gaseous Hacnac, name: 4-methylamino-3-penten-2-one; binary-encounter-Bethe (BEB) theory on G0W0 levels//ωB97X-D3(BJ) (remark: not checked against measurements); total electron ionization cross section at 8 eV 0.00603 Å²; total electron ionization cross section at 10 eV 0.498 Å²; total electron ionization cross section at 12 eV 1.16 Å²; total electron ionization cross section at 15 eV 2.73 Å²; total electron ionization cross section at 20 eV 6.94 Å²; total electron ionization cross section at 30 eV 13.3 Å²
gaseous SrCp, name: (cyclopentadienyl)strontium; binary-encounter-Bethe (BEB) theory on G0W0 levels//ωB97X-D3(BJ) (remark: not checked against measurements); total electron ionization cross section at 8 eV 2.32 Å²; total electron ionization cross section at 10 eV 4.06 Å²; total electron ionization cross section at 12 eV 5.54 Å²; total electron ionization cross section at 15 eV 7.79 Å²; total electron ionization cross section at 20 eV 11.1 Å²; total electron ionization cross section at 30 eV 15.1 Å²